Computed values

formula & space group & case & method & density of states within about 0.4 eV of the Fermi level [states/eV per atom] \\
\hline
CaCu₇O₁₂ & Im3̄ & neutral Hᵢ, calculated in a cell of 40 atoms & MS-B86bl & 0.367 \\